Computed values

Task: estimate the r²SCAN result for a near-interface O vacancy with S incorporated in an amorphous Al2O3/bixbyite In2O3(001) stack (0.1 Å into the amorphous Al2O3 from interface 1) (remark: one site in one model; the same calculation in HSE06 missed its lab check).
Answer: ε(+2/0) relative to the valence band maximum of bixbyite In2O3 1.03 eV